Simulation summary

1. AuIn2Cu2Sb (R-3m, rhombohedral): PET-OMAD-S (machine-learned potential) formation energy -0.03 eV/atom
2. HfNb2Si2C5 (P3m1, trigonal): hybrid DFT (HSE06) formation energy -0.04 eV/atom
3. Mo2VC (P6_3/mmc, hexagonal): DFT (r2SCAN) formation energy 0.02 eV/atom
4. Sr2MnCdO2Se2 (Cm, monoclinic): DFT (PBEsol) formation energy -1.69 eV/atom
5. ordered Mg0.5Zn0.5SnO3 (Imm2, orthorhombic): r2SCAN+D3(BJ) (remark: doubtful: it includes the strain energy of another functional's geometry) formation energy -1.79 eV/atom
6. ordered W0.25Mo0.75Te2 (Imm2, orthorhombic): SOGGA (remark: doubtful: it includes the strain energy of another functional's geometry) formation energy -0.24 eV/atom
7. ordered CaOBr0.25Cl0.75 (Cm, monoclinic): r2SCAN+D4 (remark: doubtful: it includes the strain energy of another functional's geometry) formation energy -2.44 eV/atom
8. Mo3Ag (Immm, orthorhombic): DFT (r2SCAN) formation energy 0.48 eV/atom
9. ZrRhPdAl (I-4m2, tetragonal): DFT-LDA formation energy -0.88 eV/atom
10. VB3 (R-3m, rhombohedral): DFT (PBEsol) formation energy -0.42 eV/atom
11. RbLiZnO2 (P3m1, trigonal): PBEsol+D3 formation energy -1.56 eV/atom
12. Ta3Ru4Cu (Pmmm, orthorhombic): r2SCAN+SOC formation energy -0.36 eV/atom
13. HfPdAgSi2 (I-4m2, tetragonal): r2SCAN-L formation energy -0.29 eV/atom
14. ReCu4In (F-43m, cubic): hybrid DFT (HSE06) formation energy 0.42 eV/atom
15. Ba2LuSbO6 (Fm-3m): optB88-vdW formation energy -3.01 eV/atom
16. BaMg2P2O8 (P-3, trigonal): DFT (r2SCAN) formation energy -3.00 eV/atom
17. TiV2CN2 (P-3m1, trigonal): PET-OMAD-S (machine-learned potential) formation energy -1.24 eV/atom
18. C40 NbSi2 (P6222): PET-MAD-S 1.6 (machine-learned potential) formation energy -0.53 eV/atom; vs expt.: formation enthalpy = -138.1 kJ/mol (hexagonal, 298 K)
19. Ti2SiGe3 (C2): MACE-MPA-0 (machine-learned potential) formation energy -0.44 eV/atom
20. Mo3S5Te (Cm, monoclinic): BEEF-vdW formation energy -0.79 eV/atom
21. K2CdTiO4 (I-4, tetragonal): DFT-LDA formation energy -2.33 eV/atom
22. Y6Pt3AlGa2 (C2): PET-OMat-S (machine-learned potential) formation energy -0.91 eV/atom
23. Y3Cu3SiGe2 (P-62m): PET-OMat-S (machine-learned potential) formation energy -0.65 eV/atom
24. HfTi3CN3 (Pm-3m, cubic): PET-OMAD-S (machine-learned potential) formation energy -1.72 eV/atom